Calculated properties

Al2 Cu1 Ni1 [Fm-3m] (pair: Cu Ni) was studied in PET-OMATPES, in a cluster expansion on structures that the potential relaxed and DFT didn't, where its fraction of antisite defects at 1000 K (ML potential cluster expansion) equals 50 % and its chemical ordering energy from a cluster expansion fitted to a machine-learning potential equals -4 meV per atom. Within PET-OMATPES, in a cluster expansion on structures that the potential relaxed and DFT didn't, Al3 Co3 Cr2 O12 [R3] (pair: Al Cr) is found to have a fraction of antisite defects at 1000 K (ML potential cluster expansion) of 58.4 % and a chemical ordering energy from a cluster expansion fitted to a machine-learning potential of 3 meV per atom.